TaVS5 in No. 38
functional: vdW-DF-cx
density of states within about 0.2 eV of the Fermi level: 0.554 states/eV per atom
spin polarisation near the Fermi level: 32.80 %
largest spin moment on one atom: 0.808 μB

HfSnGeSiS8 in P2
functional: MACE-MPA-0 (machine-learned potential)
lowest optical phonon at the zone centre (negative if imaginary): 21.23 cm⁻¹

GeSc2Se2Te2 in No. 44
functional: HSE06
theoretical smallest direct gap: 1.068 eV

AgCu2Sn in Pm, +3.6% uniaxial strain along [001]
functional: PET-OMAD-S (machine-learned potential)
volume: 15.5 Å³ per atom